First-principles data

With r²SCAN, we obtain for Cu7 O12 Y1(100) surface (Im-3) (YCu3O4-terminated, with 2 O beneath) a work function Φ of 4.90 eV.

Calculations on the (110) surface of MgZn3Te4 (I-42m) (ending in MgZnTe2 over Te, from the bulk band edges) with HSE06 yield an electron affinity χ of 3.29 eV.